DFT results

DD-PBE0 on HSE06 geometries gives the Mg_Si–V_N pair in beta-Si3N4 (P6_3/m) (charge -2, spin 1/2, on the N site with 3 Si at a mean 1.73 Å, about Cs symmetry, nucleus: N with 2 Si at 1.66 Å and 1 Mg at 2.00 Å, 3.05 Å from the atom with the most spin) (remark: the sign means little, as η is near 1) a CQ(¹⁴N) of -1.56 MHz.